Ti2W3Cu in C2, external pressure of 3 GPa by PET-OMAD-S (machine-learned potential) => volume 15.0 Å³/atom
NiCO3 in R-3c, +1% uniaxial deformation along [11-20] by LDA+U => magnetic moment 0.00 μB/atom
TaNbO5 in Pm, -1.5% uniaxial deformation along [001] by PBE (remark: doubtful) => hole mass (harmonic mean over directions) 2.067 m_e
ordered Sr0.5Ca0.5Au2As2 in C2/m by PBE => volume 22.6 Å³/atom